Simulation summary

Compound	Functional	Height of Ir above the clean surface's top atoms [Å]	Displacement of Ir from the lattice site [Å]	Distance from Ir to the nearest Ru [Å]	Distance from Ir to the nearest Al [Å]	Bader charge of Ir [e]	Largest displacement of a host atom [Å]
Al/Ru-terminated RuAl(110) with one Al atom 4.2 Å below the surface replaced by Ir	rev-vdW-DF2	-4.21	0.01	2.61	2.97	-0.51	0.08